Q: What does HSE06@PBE give for a freestanding sheet of SnSb2S2Te2 (remark: doubtful)?
A: The electron affinity χ is 4.08 eV.

Q: What does revPBE give for a sheet of BSb (+1.2% biaxial strain in its plane)?
A: The electron affinity χ is 3.94 eV.

Task: estimate the DFT (LDA) result for a freestanding sheet of SnPtS4 (+0.5% in-plane biaxial strain).
Answer: electron affinity χ 5.18 eV

Q: What does DFT-PBE give for a freestanding sheet of HfZrS4 (uniaxially strained by +2.4% along a shortest lattice vector)?
A: The electron affinity χ is 5.18 eV.

Q: What does DFT-PBEsol give for a freestanding sheet of BiInBr6 (+2.4% in-plane biaxial strain)?
A: The electron affinity χ is 4.23 eV.

Task: estimate the DFT-PBEsol result for a sheet of BiNbS2Se2 (+4.5% biaxial strain in its plane) (remark: doubtful).
Answer: electron affinity χ 5.06 eV

Q: What does DFT (LDA) give for a sheet of GeYSbTe4 (remark: doubtful)?
A: The electron affinity χ is 5.54 eV.

Q: What does DFT-PBE give for a sheet of Sn2SeTe (+2% biaxial strain in its plane)?
A: The electron affinity χ is 3.56 eV.

Q: What does DFT-PBEsol give for a sheet of BiSbI6?
A: The electron affinity χ is 3.93 eV.

Task: estimate the HSE03 result for a freestanding sheet of WS2.
Answer: electron affinity χ 3.68 eV

Task: estimate the r²SCAN+rVV10 result for a freestanding sheet of HfSSe (+1% in-plane biaxial strain).
Answer: electron affinity χ 4.97 eV

Q: What does PBE0@PBE give for a sheet of GaAlTe2 (+0.8% biaxial strain in its plane) (remark: doubtful)?
A: The electron affinity χ is 3.10 eV.

Task: estimate the DFT-PBE result for a sheet of InSe (-2% biaxial strain in its plane).
Answer: electron affinity χ 4.32 eV

Task: estimate the DFT-r2SCAN result for a freestanding sheet of Sb2SeTe2 (+2.25% in-plane biaxial strain) (remark: doubtful).
Answer: electron affinity χ 4.89 eV

Q: What does HSE06@PBE give for a sheet of GeS?
A: The electron affinity χ is 3.09 eV.

Q: What does DFT-PBEsol give for a sheet of Sn2Ge2P2IBr (-0.75% biaxial strain in its plane) (remark: doubtful)?
A: The electron affinity χ is 4.34 eV.

Task: estimate the DFT-r2SCAN result for a freestanding sheet of W2S3Se (uniaxial ΔL/L0 = +1% along the in-plane direction orthogonal to a shortest lattice vector) (remark: doubtful).
Answer: electron affinity χ 3.58 eV

Task: estimate the DFT (LDA) result for a sheet of InGaSe2 (-1.6% uniaxial strain in its plane, at right angles to a shortest lattice vector) (remark: doubtful).
Answer: electron affinity χ 4.72 eV

Q: What does DFT-HSE06 give for a freestanding sheet of SnSiSSe3 (+2.4% in-plane biaxial strain) (remark: doubtful)?
A: The electron affinity χ is 5.60 eV.

Task: estimate the DFT-PBE result for a sheet of WMoS4.
Answer: electron affinity χ 4.12 eV

Q: What does DFT-r2SCAN give for a freestanding sheet of BiSbSTe2 (remark: doubtful)?
A: The electron affinity χ is 4.72 eV.

Q: What does DFT-PBEsol give for a freestanding sheet of BiAsS3?
A: The electron affinity χ is 5.12 eV.

Q: What does DFT-PBE give for a sheet of Sn2PtS2Se4?
A: The electron affinity χ is 4.87 eV.

Task: estimate the PBE+D3(BJ) result for a freestanding sheet of Ga4N3Cl3 (uniaxially strained by +2% along a shortest lattice vector, transverse dimensions unchanged) (remark: doubtful).
Answer: electron affinity χ 4.30 eV